Simulation summary

Calculations on orthorhombic Pb₂BiNbO₆ (space group #38) with PBE yield a formation energy of -1.68 eV atom⁻¹.